Computed values

[HSE06-D3(BJ)//r2SCAN+rVV10] α-quartz SiO2(0001) with 9.7 geminal silanols per nm², reaction O-H* + AlMe3 → O-AlMe2* + CH4 (first ligand exchange), 1.44 nm² cell (remark: not checked against measurements): adsorption energy before reaction (negative if bound) = -1.01 eV, reaction energy (from the separated reactants to the separated products) = -2.00 eV, reaction energy (from the separated reactants to the separated products, at the best site found) = -2.78 eV, reaction energy (from the separated reactants to the adsorbed products, before desorption) = -2.18 eV, desorption energy of the gaseous product = 0.18 eV
[PBE0-D3(BJ) on r2SCAN+rVV10 geometries] glassy La₂Si₂O₇, reaction La-O + H2S → La-SH + H-O of one molecule with one La-O bond, one La–O bond (2.41 Å, chosen for a low saddle-point energy), La under attack 7-fold coordinated by O, leaving O shared by 1 Si and 2 La at 97° and 121° to the bond (remark: not checked against measurements; a learned potential made the glass; other bonds change too; the search is unsure in glasses with a metal): energy of the molecule beside the bond before it reacts (relative to the free gas and the empty glass) = -0.65 eV
[transition-state theory on r2SCAN+rVV10] Sn adatom on Ta(100) (remark: this method missed its lab check on barriers; the prefactor is assumed, and may be tenfold off): rate per path of exchange with a surface atom (25 °C) = 2.7e-26 s⁻¹, rate per path of exchange with a surface atom (100 °C) = 1.2e-18 s⁻¹, rate per path of exchange with a surface atom (250 °C) = 6.7e-10 s⁻¹, rate per path of exchange with a surface atom (400 °C) = 4.7e-05 s⁻¹
[PBEsol ΔSCF on r2SCAN+rVV10 geometries] Si(100)(2×1) with 0.5 ML NH₂ and 0.5 ML H paired on each dimer, with NH₂ confined to one side of the row, surface Si atom (bonded to N and 2 Si, and to O of the adsorbate; 1.6 Å below the adsorbate-free surface's top heavy atom) beside reacted HCOOH (inserted into a surface Si-Si bond), areal coverage of 0.85 per square nanometer (remark: other products may be lower): core-level Si 2p3/2 binding energy (from the vacuum level of the adsorbate-free surface, calibrated to one measured line) = 104.59 eV, core-level Si 2p3/2 binding-energy shift (relative to the substrate's own line) = 1.21 eV
[RPBE//rev-vdW-DF2] reaction ZrI4(g) + 7/4 [AlI3]2(g) + 13/2 H2(g) → ZrAl3(s) + 1/2 AlI3(g) + 13 HI(g) (remark: this method missed its lab check, putting depositions too far uphill): electronic reaction energy = 12.29 eV, reaction free energy with each gas at 1 bar (200 °C) = 8.87 eV, reaction free energy with each gas at 1 bar (300 °C) = 8.24 eV, reaction free energy with each gas at 1 bar (400 °C) = 7.63 eV
[r²SCAN] amorphous phase of In-Ga-Zn-O with 1:4:1 cation stoichiometry, O atom (bonded to 2 Ga and 1 Zn; 3.01 Å from the defect) at interstitial H (charge -1; as a hydroxyl; nearest metals Ga at 2.4 Å, Zn at 2.5 Å, Ga at 2.8 Å, In at 2.8 Å and Zn at 3.0 Å) (remark: not checked against measurements; a learned potential made the glass; metals trap two of the electrons, and in HSE06 such forms are almost never as stable as charge +1; without the cell's charged background, about 0.2 eV higher per unit of positive charge; with the core hole its sign may differ): initial-state O 1s binding-energy shift (relative to its element's mean in the defect-free film) = -0.15 eV, initial-state O 1s binding-energy shift (relative to the same atom without the defect) = -0.03 eV
[r2SCAN+rVV10] adsorbate-free InAs(110), neutral B atom on In's site, 1.57 nm² surface cell (remark: this method missed its lab check): segregation energy from the sixth atomic layer to the top atomic layer (negative if favourable) = -0.36 eV, segregation energy from the sixth atomic layer to the second atomic layer (negative if favourable) = -0.25 eV, segregation energy from the sixth atomic layer to the third atomic layer (negative if favourable) = -0.09 eV, segregation energy from the sixth atomic layer to the fourth atomic layer (negative if favourable) = -0.04 eV
[transition-state theory on r2SCAN+rVV10 with PBEsol's prefactor] a single Cr adatom at an A step (with a square microfacet) of Pt(111) (remark: this method missed its lab check on barriers; the slab's magnetism may be an artefact): rate per path of descending the step by a hop (25 °C) = 120000 s⁻¹, rate per path of descending the step by a hop (100 °C) = 3.6e+06 s⁻¹, rate per path of descending the step by a hop (250 °C) = 1.7e+08 s⁻¹, rate per path of descending the step by a hop (400 °C) = 1.5e+09 s⁻¹
[PBEsol] thorium grain boundary diffusion in fcc iridium at the Σ9 (114)[11̄0] symmetric tilt GB (remark: the same calculation in r2SCAN missed its lab check): segregation energy from its most stable site in bulk Ir (negative if bound) = -3.56 eV
[r2SCAN+rVV10] zinc blende GaN with Zn on 25% of the cation sites and Mo on 8.33% of the cation sites, stress-free, one quasi-random Ga32Zn12Mo4N48 cell (remark: not checked against measurements): lattice constant a = 4.535 Å
[PBEsol] Ru(0001) with a (2×2) O adlayer at quarter-monolayer coverage in hcp hollows, band of the torsion of CH3 bonded to N (3 modes per cell) at the reacting site after the step Hf(NMe2)4 → Hf(NMe2)3* + NMe2*, cell area 1.0 nm² (remark: not checked against measurements; the product may have lower forms): infrared intensity (per cell, field normal to the surface) = 4.6 km/mol
[PBEsol] (0001)-oriented α-Al₂O₃ with a hydroxylated surface (15.3 bridging OH sites/nm²), band of the Al-O stretch of O bonded to two Al and Ru (mixed with the bend of CH bonded to two C and Ru; one mode per cell) at the reacting site after the step O-H* + Ru(EtCp)2 → O-Ru(EtCp)* + EtCpH, cell area 1.4 nm² (remark: the product may have lower forms): mean length of the stretching bonds = 1.785 Å
[PBEsol + Landauer transport] Mg at the Σ3 CSL twist boundary on the (110) plane of bcc Mo, sitting substitutionally on Mo positions, solute excess counted as 2.37 solute atoms per nm² (remark: the same calculation in r2SCAN missed its lab check on pure metals' clean boundaries; the solute hardly binds there; the solute's site lies off the boundary plane; may not be converged): specific resistance added to the clean boundary's = 0.161 fΩ m², specific resistance = 0.902 fΩ m², mean electron reflection probability = 51.9 %, Landauer conductance per area = 0.5756 ×10¹⁵ S/m²
[PBEsol] wurtzite GaN in P6₃mc, Na interstitial, charge state +1: distance from Na to Ga (the 4th to 6th nearest Ga) = 2.55 Å, stretching force constant between Na and Ga (the 4th to 6th nearest Ga) = 3.7 eV/Å²
[HSE06] C-type Y₂O₃, Fe substituting for Y, charge -2, spin 3/2, on the Y site with 6 O at a mean 2.28 Å, about C1 symmetry, nucleus: Y with 6 O at 2.25 to 2.36 Å, 3.2 Å from the atom with the most spin, mean of 2 alike: net spin on the atom (in its Voronoi cell) = -0.069 electrons, net s spin on the atom (in its PAW sphere) = -0.004 electrons, net p spin on the atom (in its PAW sphere) = -0.015 electrons, net d spin on the atom (in its PAW sphere) = -0.036 electrons, net f spin on the atom (in its PAW sphere) = -0.003 electrons
[r2SCAN ΔSCF] baddeleyite-type HfO₂, Si-Cu pair (Si_{Hf}–Cuᵢ), charge +1, atom: Si with 5 O at 1.67 to 1.89 Å and 1 Cu at 2.34 Å, part of the defect (remark: such values missed their lab check; the frozen core may make Si's shifts 10 to 20% too large): core-level Si 2p binding-energy shift (relative to Si on Hf's site at charge 0) = 0.18 eV, initial-state part of the Si 2p shift (relative to Si on Hf's site at charge 0) = 0.51 eV, final-state (screening) part of the Si 2p shift (relative to Si on Hf's site at charge 0) = -0.33 eV